When Ca3SrTa2O9 [P-3m1, #164] is calculated with MS1, the formation energy from the elements is -2.96 eV per atom.
When Cd3CaO4 [Cmmm, #65] (+1% biaxial strain parallel to (001), zero out-of-plane strain) is calculated with optB88-vdW, the calculated direct gap Eg,dir is 0.187 eV.
When MgCd2Hg2S5 [R3m, #160] (at p = 2 GPa) is calculated with DFT (PBEsol), the electron effective mass m* is 0.07 m₀.
When Hf3S5Te [P3m1, #156] is calculated with HSE06+D3(BJ), the calculated VBM–CBM gap is 0.00 eV.
We ran r2SCAN meta-GGA on monoclinic aluminum orthoniobate [C2/m, #12] (shear strain of +4.5% between the [100] and [010] directions) (remark: doubtful) and found that its mh* (harmonic average over directions) is 2.943 m₀.
We ran HSE06+D3(BJ) on C10H11NTe [P-1, #2] (at p = 1 GPa) and found that its calculated VBM–CBM gap is 3.63 eV.
When Nb2Sn2S7Se [P3m1, #156] (at p = 1 GPa) is calculated with DFT-LDA, the DOS within ~0.4 eV of EF is 0.359 states/eV per atom.
When LaAgS [P4/nmm, #129] is calculated with MACE-MPA-0 (machine-learned potential), the atomic volume is 28.7 Å³/atom.
When Sc6TeO12 [R-3, #148] (at p = 12 GPa) is calculated with HSE06 hybrid DFT, the lowest photon energy hν with α ≥ 10 μm⁻¹ is 6.724 eV, the 589 nm reflectivity is 10.52 %, the n(589 nm) is 1.960, the k at 589 nm is 0.000 and the n(193 nm) is 2.434.
We ran DFT-LDA on Ba3Mg3CdAu4 [Cm, #8] and found that its DOS within ~0.4 eV of EF is 0.534 states/eV per atom.
When ScNbN2 [P63/mmc, #194] is calculated with r2SCAN meta-GGA (remark: doubtful: the gap is so narrow that the bands may be crossed or inverted), the calculated VBM–CBM gap is 0.05 eV.
When LuZnSn [P63/mmc, #194] is calculated with DFT (PBEsol), the atomic volume is 20.6 Å³/atom.
We ran GFN1-xTB (tight binding) on Nb8Re [I4/mmm, #139] (at p = 12 GPa) and found that its atomic volume is 16.9 Å³/atom.
When IrPt6Ag3 [P3m1, #156] is calculated with DFT (PBEsol), the atomic volume is 15.3 Å³/atom.
When C7H6As2 [P21, #4] is calculated with rVV10, the calculated VBM–CBM gap is 1.47 eV.
We ran r2SCAN meta-GGA on Ca3MgTe4O16 [C2, #5] and found that its formation energy from the elements is -1.93 eV per atom.
We ran HSE06 hybrid DFT on indium monobismuthide (InBi) [P4/mmm, #123] (at p = 4 GPa) (remark: doubtful) and found that its average Fermi velocity is 10.44 10⁵ m/s.
When In2Ga2Te3S [Cmmm] is calculated with DFT (PBEsol), the relative energy vs. Fmm2 ordering is -1.155 meV atom⁻¹.
When YZnIn [Imm2, #44] is calculated with PET-MAD-S 1.6 (machine-learned potential), the incompressibility is 64 GPa.
We ran MS-B86bl on Tl2MnSiS4 [I-42m] and found that its largest on-site spin moment is 4.390 μB.
When Ba2In7Sn [P-4m2] is calculated with r2SCAN meta-GGA, the atomic volume is 30.7 Å³/atom.
When Ca4Cd2As2BiSb [Cm, #8] (with the lattice vectors of Ca4Mg2As2BiSb) is calculated with r2SCAN meta-GGA, the electron effective mass m* is 0.14 m₀.
When HfPt2Se6 [C2/m] is calculated with rev-vdW-DF2, the electron effective mass m* is 0.57 m₀.
We ran r2SCAN meta-GGA on Zr2VSb [P4/mmm] and found that its DOS within ~0.2 eV of EF is 0.690 states/eV per atom and its average Fermi velocity is 3.386 10⁵ m/s.